Calculated properties

Within PBE, Ga2AlPAs2(100) (I-4m2, No. 119) (4.0 Å film) is found to have an electron affinity (EA) of 3.55 eV. Within HSE06@PBE, θ-Al2O3(100) (17.4 Å film) is found to have an electron affinity (EA) of 2.25 eV. Measurements on Al2O3 (phase not stated) find an electron affinity of 1.92 eV.